DFT results

Formula	Space group	System	Theory	Remark	Result
HfZrO4	P-4m2	neutral Zr vacancy, 24-atom cell	PBE	-	net spin moment of the cell 4 μB; largest spin moment on one atom 0.691 μB
rhombohedral barium titanate	R3m	neutral Ba vacancy (VBa), 35-atom host supercell	PBE	doubtful	net spin moment of the cell 1.978 μB
NaReO4	I41/a	N substituting for O, 6.25% N	PBE	-	net spin moment of the cell 1 μB; largest spin moment on one atom 0.467 μB
monoclinic Li3GaAl2O6 (lithium gallium aluminum oxide)	C2/m	neutral Li vacancy (VLi) (site 1 of 2), 36-atom host supercell	PBE	doubtful: the moment doesn't fit the electron count, so bands are partly filled on this k-mesh	net spin moment of the cell 0.822 μB; largest spin moment on one atom 0.060 μB
AlBN2	R3m	Si substituting for N (site 4 of 4), 1 in 16	PBE	doubtful	net spin moment of the cell 0.118 μB; largest spin moment on one atom 0.021 μB
tetragonal Cs2SnBrClI4	I4mm	neutral native Cl interstitial (Cl_i), 36-atom host supercell	PBEsol	doubtful: the moment doesn't fit the electron count, so bands are partly filled on this k-mesh	net spin moment of the cell 0.557 μB; largest spin moment on one atom 0.070 μB
trigonal zinc sulfide (ZnS)	P3m1	substitutional Bi impurity at the S site (BiS), 1 in every 18 substituted	PBE	doubtful: the moment doesn't fit the electron count, so bands are partly filled on this k-mesh	net spin moment of the cell 0.779 μB; largest spin moment on one atom 0.215 μB
tetragonal MoWO6 (molybdenum tungsten oxide)	P4mm	substitutional vanadium impurity at the Mo site, 1 in every 4 substituted	PBE	doubtful	net spin moment of the cell 0.108 μB; largest spin moment on one atom 0.007 μB
wurtzite-stannite silver zinc tin sulfide	-	substitutional Sb impurity at the S site (SbS) (site 1 of 3), 1 in every 16 substituted	r2SCAN+rVV10	-	net spin moment of the cell 1 μB; largest spin moment on one atom 0.187 μB
trigonal Cu2InGaO4 (copper indium gallium oxide)	P-3m1	substitutional Pb impurity at the In site (PbIn), 1 in every 4 substituted	PBE	doubtful	net spin moment of the cell 0.065 μB; largest spin moment on one atom 0.023 μB
trigonal PbZnSSe	P3m1	substitutional Bi impurity at the Pb site (BiPb) (4-fold site), 1 in every 8 substituted	PBE+D3(BJ)	doubtful: the moment doesn't fit the electron count, so bands are partly filled on this k-mesh	net spin moment of the cell 0.557 μB; largest spin moment on one atom 0.060 μB
monoclinic MnZnS2 (manganese zinc sulfide)	Cm	neutral native Zn interstitial (Zn_i), 32-atom host supercell	AM05	-	net spin moment of the cell 1.954 μB; largest spin moment on one atom 4.337 μB
hexagonal AlBNP	P-6m2	neutral antisite B on the P sublattice (BP), 48-atom host supercell	RPBE	-	net spin moment of the cell 0.004 μB; largest spin moment on one atom 0.001 μB
orthorhombic Li4Cl3Br	Cmmm	substitutional Te impurity at the Br site (TeBr), 1 in every 4 substituted	PBE	doubtful	net spin moment of the cell 0.333 μB; largest spin moment on one atom 0.106 μB
kyanite (Al2SiO5)	-	substitutional Mg impurity at the Al site (MgAl) (site 2 of 4), 1 in every 8 substituted	PBE	doubtful	net spin moment of the cell 0.485 μB; largest spin moment on one atom 0.056 μB
monoclinic In2AlPAs2	Cm	neutral antisite Al on the P sublattice (AlP), 36-atom host supercell	PBE0	doubtful	net spin moment of the cell 2 μB
trigonal MgZn2Te3 (magnesium zinc telluride)	P3m1	substitutional Sb impurity at the Mg site (SbMg), 1 in every 4 substituted	PBEsol	doubtful: the moment doesn't fit the electron count, so bands are partly filled on this k-mesh	net spin moment of the cell 0.663 μB; largest spin moment on one atom 0.164 μB
rock-salt cesium iodide	-	substitutional Se impurity at the I site (SeI), 1 in every 16 substituted	PBEsol	-	net spin moment of the cell 1 μB; largest spin moment on one atom 0.344 μB
alpha-cristobalite silica	P41212	neutral H interstitial (H_i), 24-atom host supercell	revPBE	-	net spin moment of the cell 1 μB; largest spin moment on one atom 0.891 μB
rhombohedral Cd2Zn5O7 (cadmium zinc oxide)	R3m	substitutional N impurity at the O site (NO) (site 5 of 7), x_N = 14.3%	PBE	doubtful	net spin moment of the cell 0.349 μB; largest spin moment on one atom 0.153 μB
trigonal Zr2S3Se	P3m1	substitutional As impurity at the S site (AsS) (site 1 of 3), x_As = 8.33%	PBE+D3(BJ)	doubtful	net spin moment of the cell 0.210 μB; largest spin moment on one atom 0.034 μB
cubic magnesium oxide (MgO)	Fm-3m	neutral Mg vacancy (VMg), 32-atom host supercell	PBEsol	-	net spin moment of the cell 1.969 μB; largest spin moment on one atom 0.192 μB
orthorhombic Ba2SnTiO6 (barium tin titanium oxide)	Amm2	neutral Ba vacancy (VBa), 30-atom host supercell	r2SCAN	-	net spin moment of the cell 2 μB; largest spin moment on one atom 0.185 μB
rhombohedral ScInGa2O6 (scandium indium gallium oxide)	R3	substitutional Pb impurity at the In site (PbIn), 1 in every 4 substituted	RPBE	-	net spin moment of the cell 0.992 μB; largest spin moment on one atom 0.243 μB